At the PBEsol on rescaled r²SCAN geometries level, Br bound to the Si vacancy in pentatitanium trisilicide (Ti5Si3) [P6_3/mcm, No. 193] (Br with 9 Ti and 2 Si neighbors) (remark: not checked against measurements) shows a binding energy of interstitial Br to the vacancy (positive if they attract, without zero-point energy) of 1.94 eV and a binding energy of interstitial Br to the vacancy (positive if they attract, with zero-point energy from r2SCAN) of 1.95 eV.